Calculated properties

With r2SCAN+rVV10, we obtain for trigonal bismuth selenide Bi₁₃Se₂ [P-3m1, No. 164] a volume of 33.8 Å³/atom.
Calculations on Rb2HgCd2Te4 [I222] with r2SCAN+rVV10 yield a shear modulus of 8 GPa and a Young's modulus of 20 GPa.
Calculations on V2GaAl20 [Fd-3m] (compare: mixture) with DFT-PBEsol yield a volume in PBEsol of 16.20 Å³ per atom and a formation energy in PBEsol of -0.087 eV per atom.
With DFT-r2SCAN, we obtain for a (110)-oriented surface of tetragonal lead lanthanum sulfide PbLa₂S₄ [I-42d, No. 122] a surface energy of 0.63 J/m2.